First-principles data

## YCr$_2$SiC in Cmcm
r²SCAN results
states at the Fermi level per eV per atom of its element (Y 4d): 0.33
states at the Fermi level per eV per atom of its element (Cr 3d): 0.62
states at the Fermi level per eV per atom of its element (Si 3p): 0.23
states at the Fermi level per eV per atom of its element (C 2p): 0.11

## Ag$_8$In$_2$Ga in C2/m
r²SCAN results
states at the Fermi level per eV per atom of its element (Ag 4d): 0.050
states at the Fermi level per eV per atom of its element (In 5s): 0.099
states at the Fermi level per eV per atom of its element (In 5p): 0.47
states at the Fermi level per eV per atom of its element (Ga 4s): 0.099
states at the Fermi level per eV per atom of its element (Ga 4p): 0.61

## Ag$_3$Cr$_2$TiSe$_6$ in C2/m
r²SCAN results
states at the Fermi level per eV per atom of its element (Ag 4d): 0.001
states at the Fermi level per eV per atom of its element (Cr 3d): 0.012
states at the Fermi level per eV per atom of its element (Ti 3d): 0.42
states at the Fermi level per eV per atom of its element (Se 4p): 0.009

## TlFeUSe$_3$ in Cmcm
r²SCAN+rVV10 results
states at the Fermi level per eV per atom of its element (Tl 6s): 0.002
states at the Fermi level per eV per atom of its element (Tl 6p): 0.075
states at the Fermi level per eV per atom of its element (Fe 3d): 1.20
states at the Fermi level per eV per atom of its element (U 6d): 0.35
states at the Fermi level per eV per atom of its element (U 5f): 0.90
states at the Fermi level per eV per atom of its element (Se 4p): 0.073

## NiPt6Ga2 in C2/m
r²SCAN results
states at the Fermi level per eV per atom of its element (Ni 3d): 0.83
states at the Fermi level per eV per atom of its element (Pt 5d): 0.58
states at the Fermi level per eV per atom of its element (Ga 4s): 0.047
states at the Fermi level per eV per atom of its element (Ga 4p): 0.21

## Sr$_2$Ni$_2$In in C2/c
r²SCAN results
states at the Fermi level per eV per atom of its element (Sr 4d): 0.31
states at the Fermi level per eV per atom of its element (Ni 3d): 0.51
states at the Fermi level per eV per atom of its element (In 5s): 0.032
states at the Fermi level per eV per atom of its element (In 5p): 0.66

## Zr$_8$Bi$_2$S in C2/m
r²SCAN results
states at the Fermi level per eV per atom of its element (Zr 4d): 0.75
states at the Fermi level per eV per atom of its element (Bi 6s): 0.015
states at the Fermi level per eV per atom of its element (Bi 6p): 0.13
states at the Fermi level per eV per atom of its element (S 3p): 0.066

## Ba2Mg16Ag in R3m
r²SCAN results
states at the Fermi level per eV per atom of its element (Ba 5d): 1.33
states at the Fermi level per eV per atom of its element (Ag 4d): 0.027

## TaNbCrFe in F$\bar{4}$3m
r²SCAN results
states at the Fermi level per eV per atom of its element (Ta 5d): 0.22
states at the Fermi level per eV per atom of its element (Nb 4d): 0.26
states at the Fermi level per eV per atom of its element (Cr 3d): 0.41
states at the Fermi level per eV per atom of its element (Fe 3d): 0.40

## BaMg$_2$PtGa in I4mm
r²SCAN results
states at the Fermi level per eV per atom of its element (Ba 5d): 1.00
states at the Fermi level per eV per atom of its element (Pt 5d): 0.22
states at the Fermi level per eV per atom of its element (Ga 4s): 0.050
states at the Fermi level per eV per atom of its element (Ga 4p): 1.58

## MgRuCuZn in Pmmm
r²SCAN results
states at the Fermi level per eV per atom of its element (Ru 4d): 1.07
states at the Fermi level per eV per atom of its element (Cu 3d): 0.074
states at the Fermi level per eV per atom of its element (Zn 3d): 0.016

## LaNiRhSnP in P4/nmm
r²SCAN results
states at the Fermi level per eV per atom of its element (P 3p): 0.41

## La$_2$Ir in Pnma
r²SCAN results
states at the Fermi level per eV per atom of its element (La 5d): 0.83
states at the Fermi level per eV per atom of its element (La 4f): 0.086
states at the Fermi level per eV per atom of its element (Ir 5d): 0.24

## Rh3GaAl2 in P4/mmm
r²SCAN results
states at the Fermi level per eV per atom of its element (Rh 4d): 0.31
states at the Fermi level per eV per atom of its element (Ga 4s): 0.012
states at the Fermi level per eV per atom of its element (Ga 4p): 0.15
states at the Fermi level per eV per atom of its element (Al 3p): 0.13

## Hf$_2$FePd in P4/mmm
r²SCAN results
states at the Fermi level per eV per atom of its element (Hf 5d): 0.56
states at the Fermi level per eV per atom of its element (Fe 3d): 0.42
states at the Fermi level per eV per atom of its element (Pd 4d): 0.18

## Ti$_6$MnGe$_2$ in P$\bar{6}$2m
r²SCAN results
states at the Fermi level per eV per atom of its element (Ti 3d): 0.94
states at the Fermi level per eV per atom of its element (Mn 3d): 0.48
states at the Fermi level per eV per atom of its element (Ge 4s): 0.007
states at the Fermi level per eV per atom of its element (Ge 4p): 0.14

## La$_4$AgTe$_3$ in P2/c
r²SCAN+rVV10 results
states at the Fermi level per eV per atom of its element (Ag 4d): 0.049
states at the Fermi level per eV per atom of its element (La 5d): 1.20
states at the Fermi level per eV per atom of its element (La 4f): 0.15
states at the Fermi level per eV per atom of its element (Te 5s): 0.008
states at the Fermi level per eV per atom of its element (Te 5p): 0.086

## Ta$_3$Pd$_2$Pt$_2$ in Cmmm
r²SCAN results
states at the Fermi level per eV per atom of its element (Ta 5d): 0.79
states at the Fermi level per eV per atom of its element (Pd 4d): 0.24
states at the Fermi level per eV per atom of its element (Pt 5d): 0.21

## MgPtAg2 in P4/mmm
r²SCAN results
states at the Fermi level per eV per atom of its element (Pt 5d): 0.16
states at the Fermi level per eV per atom of its element (Ag 4d): 0.043

## Sr$_2$Au$_4$Zn$_3$Ge in P$\bar{4}$m2
r²SCAN results
states at the Fermi level per eV per atom of its element (Sr 4d): 0.43
states at the Fermi level per eV per atom of its element (Au 5d): 0.056
states at the Fermi level per eV per atom of its element (Zn 3d): 0.005
states at the Fermi level per eV per atom of its element (Ge 4s): 0.034
states at the Fermi level per eV per atom of its element (Ge 4p): 0.36

## SrInSnBi in Pmmm
r²SCAN+rVV10 results
states at the Fermi level per eV per atom of its element (Sr 4d): 0.28
states at the Fermi level per eV per atom of its element (In 5s): 0.11
states at the Fermi level per eV per atom of its element (In 5p): 0.26
states at the Fermi level per eV per atom of its element (Sn 5s): 0.045
states at the Fermi level per eV per atom of its element (Sn 5p): 0.47
states at the Fermi level per eV per atom of its element (Bi 6s): 0.039

## SrRh$_6$Bi$_4$ in P$\bar{6}$m2
r²SCAN results
states at the Fermi level per eV per atom of its element (Sr 4d): 0.23
states at the Fermi level per eV per atom of its element (Rh 4d): 0.65
states at the Fermi level per eV per atom of its element (Bi 6s): 0.021
states at the Fermi level per eV per atom of its element (Bi 6p): 0.29

## Sc2ZnAl in Fm-3m
r²SCAN results
states at the Fermi level per eV per atom of its element (Sc 3d): 0.99
states at the Fermi level per eV per atom of its element (Zn 3d): 0.017
states at the Fermi level per eV per atom of its element (Al 3p): 0.080

## Sc$_2$Pt$_3$Sn in P$\bar{3}$m1
r²SCAN results
states at the Fermi level per eV per atom of its element (Sc 3d): 0.46
states at the Fermi level per eV per atom of its element (Pt 5d): 0.29
states at the Fermi level per eV per atom of its element (Sn 5s): 0.081
states at the Fermi level per eV per atom of its element (Sn 5p): 0.45

## Fe2P5O16 in P2/c
r²SCAN+U results
states at the Fermi level per eV per atom of its element (Fe 3d): 0.21
states at the Fermi level per eV per atom of its element (P 3p): 0.004
states at the Fermi level per eV per atom of its element (O 2p): 0.27

## Mg$_4$Ni$_5$Bi$_4$ in R3m
r²SCAN results
states at the Fermi level per eV per atom of its element (Ni 3d): 0.60
states at the Fermi level per eV per atom of its element (Bi 6s): 0.046
states at the Fermi level per eV per atom of its element (Bi 6p): 0.48

## Sr$_3$AuAl$_3$Ge$_2$ in P$\bar{6}$2m
r²SCAN results
states at the Fermi level per eV per atom of its element (Sr 4d): 0.10
states at the Fermi level per eV per atom of its element (Au 5d): 0.075
states at the Fermi level per eV per atom of its element (Al 3p): 0.14
states at the Fermi level per eV per atom of its element (Ge 4s): 0.037
states at the Fermi level per eV per atom of its element (Ge 4p): 0.17

## In$_4$Se$_3$S$_2$ in C2/m
r²SCAN+rVV10 results
states at the Fermi level per eV per atom of its element (In 5s): 0.21
states at the Fermi level per eV per atom of its element (In 5p): 0.083
states at the Fermi level per eV per atom of its element (Se 4p): 0.13
states at the Fermi level per eV per atom of its element (S 3p): 0.14

## IrAgZn$_2$ in P4/mmm
r²SCAN results
states at the Fermi level per eV per atom of its element (Ir 5d): 0.41
states at the Fermi level per eV per atom of its element (Ag 4d): 0.036
states at the Fermi level per eV per atom of its element (Zn 3d): 0.010

## Y4AuGa3 in Pmm2
r²SCAN results
states at the Fermi level per eV per atom of its element (Y 4d): 0.75
states at the Fermi level per eV per atom of its element (Au 5d): 0.067
states at the Fermi level per eV per atom of its element (Ga 4s): 0.014
states at the Fermi level per eV per atom of its element (Ga 4p): 0.35

## IrInGe in P4/nmm
r²SCAN results
states at the Fermi level per eV per atom of its element (Ir 5d): 0.44
states at the Fermi level per eV per atom of its element (In 5s): 0.061
states at the Fermi level per eV per atom of its element (In 5p): 0.33
states at the Fermi level per eV per atom of its element (Ge 4s): 0.047
states at the Fermi level per eV per atom of its element (Ge 4p): 0.34

## ScMg$_2$CBi in P4/mmm
r²SCAN results
states at the Fermi level per eV per atom of its element (Sc 3d): 0.17
states at the Fermi level per eV per atom of its element (C 2p): 0.13
states at the Fermi level per eV per atom of its element (Bi 6s): 0.003
states at the Fermi level per eV per atom of its element (Bi 6p): 0.11